DFT results

InGaAl2N3As (space group Pm) by OFR2 → volume 14 Å³ per atom